Formula  Space group  Functional  E_form [eV/atom]
Mn₂GeSe₄  Pnma  r²SCAN+rVV10  -0.7
W3Ni  P21/m  DFT-r2SCAN  0.0
Lu₂Cr₇N₉  P-3m1  DFT-HSE06  -1.0
Ba₂NiC₂  P-3m1  DFT-r2SCAN  -0.1
InMoO  P-3  DFT-r2SCAN  -1.0
Y₂WN₄  Pc  DFT-r2SCAN  -1.4
CuBS₂  R-3m  DFT-r2SCAN  0.2
VIr  Pm-3m  DFT-r2SCAN  -0.4
Ga₃WN₅  P2₁  DFT-r2SCAN  -0.5
ZrNiCu₂  C2/m  DFT-r2SCAN  -0.2
CaCdSe2  P3m1  DFT-r2SCAN  -1.5
ScNbSe4  C2/m  r²SCAN+rVV10  -1.2
ZrMoO₅  P-1  r²SCAN+rVV10  -2.8
CaVSiO4F  C2/c  r²SCAN+U  -3.2
Mn3Pd2Zn  C2/m  DFT-r2SCAN  -0.4
ZrSnGe₂  Cmcm  DFT-r2SCAN  -0.3